Calculated properties

Compound	Symmetry	Method	Conduction-band effective mass [m_e]
Tl3Er3PaS8	R-3m, No. 166	r²SCAN+rVV10	2.00